- Ba3Sc2ZrO9 in P-3m1: PBEsol bulk modulus 136 GPa
- rhombohedral ordered PbHf<sub>0.5</sub>Zr<sub>0.5</sub>O<sub>3</sub> in R3: r²SCAN bulk modulus 36 GPa
- rhombohedral KRhO<sub>2</sub> in R3m: PBEsol bulk modulus 124 GPa
- monoclinic Ag<sub>3</sub>CuIn<sub>2</sub> in Pm: PET-OMat-S (machine-learned potential) bulk modulus 77 GPa
- tetragonal Al<sub>8</sub>As<sub>3</sub>N<sub>5</sub> in I-4m2: PET-OMat-S (machine-learned potential) bulk modulus 117 GPa
- monoclinic Ge<sub>3</sub>CO<sub>8</sub> in C2: r²SCAN bulk modulus 48 GPa
- orthorhombic ordered Ga<sub>0.8</sub>Al<sub>0.2</sub>Sb in Imm2: PET-OMat-S (machine-learned potential) bulk modulus 47 GPa
- orthorhombic Zr<sub>4</sub>Ag<sub>3</sub>AuZn<sub>4</sub> in Imm2: PBEsol bulk modulus 123 GPa
- tetragonal SrPtAl<sub>3</sub> in I4mm: HSE06 bulk modulus 79 GPa
- La6MnZnN2 in I4/mmm: MACE-MPA-0 (machine-learned potential) bulk modulus 52 GPa
- triclinic Al<sub>2</sub>Ti<sub>4</sub>O<sub>11</sub> in P-1: rVV10 bulk modulus 43 GPa
- HfAg2Zn in Fm-3m: HISS bulk modulus 121 GPa
- monoclinic BaAu<sub>2</sub>As<sub>2</sub> in P2<sub>1</sub>/m: PBEsol bulk modulus 82 GPa
- triclinic Li<sub>2</sub>CaMgBrCl<sub>5</sub> in P1: PBEsol bulk modulus 32 GPa
- tetragonal ordered NbNiGe<sub>0.5</sub>Si<sub>0.5</sub> in P4mm: MACE-MPA-0 (machine-learned potential) bulk modulus 193 GPa
- orthorhombic ordered MgZn<sub>0.5</sub>Cd<sub>0.5</sub>SnO<sub>4</sub> in Imm2: SevenNet-l3i5 (machine-learned potential) bulk modulus 129 GPa
- orthorhombic Hf<sub>2</sub>TiRu<sub>3</sub>Fe<sub>3</sub>Sn<sub>3</sub> in Imm2: SevenNet-0 (machine-learned potential) bulk modulus 152 GPa
- rhombohedral ordered ZnGa<sub>0.5</sub>Al<sub>1.5</sub>O<sub>4</sub> in R-3m: PBEsol bulk modulus 198 GPa
- Zr5In3 in Cmmm: PET-OMat-S (machine-learned potential) bulk modulus 88 GPa
- trigonal TiNb<sub>3</sub>Mo<sub>2</sub>C<sub>3</sub> in P3m1: MACE-MPA-0 (machine-learned potential) bulk modulus 235 GPa
- LuScTi4Co6 in I4/mmm: PBEsol bulk modulus 153 GPa
- tetragonal Ba<sub>2</sub>RuRhGe<sub>2</sub> in P-4m2: vdW-DF-C09 bulk modulus 42 GPa
- tetragonal Nb<sub>4</sub>CuAl in I422: PBEsol bulk modulus 177 GPa
- tetragonal SrAuGe<sub>3</sub> in I4mm: SevenNet-0 (machine-learned potential) bulk modulus 62 GPa
- tetragonal ordered In<sub>0.4</sub>Ga<sub>0.2</sub>Al<sub>0.4</sub>N in I-4m2: PBEsol bulk modulus 170 GPa
- tetragonal Hf<sub>4</sub>PtCo in P4/mmm: HSE06 bulk modulus 135 GPa
- tetragonal ZnBe<sub>4</sub>SSe<sub>4</sub> in I-4m2: PBEsol bulk modulus 79 GPa
- monoclinic ordered Zn<sub>0.5</sub>Cd<sub>0.5</sub>Ga<sub>2</sub>O<sub>4</sub> in C2/m: HISS bulk modulus 212 GPa
- trigonal Cu<sub>2</sub>ZrAs<sub>2</sub> in P-3m1: HSE06 bulk modulus 113 GPa
- trigonal ordered CdS<sub>0.5</sub>Se<sub>0.25</sub>Te<sub>0.25</sub> in P3m1: PET-OMat-S+D3(BJ) (machine-learned potential) bulk modulus 50 GPa
- monoclinic Hf<sub>2</sub>SnSTe<sub>5</sub> in Cm: r²SCAN+D3(BJ) bulk modulus 22 GPa
- SrInSiH in P3m1: MACE-MPA-0 (machine-learned potential) bulk modulus 52 GPa